Calculated properties

Q: What does r2SCAN meta-GGA give for Y2H5 [P4/mmm]?
A: The atomic volume is 9.9 Å^3/atom.